When ReRb2CsO4 (space group I-42m) is calculated with SCAN (remark: doubtful: it includes the strain energy of another functional's geometry), the enthalpy of formation is -1.8 eV/atom.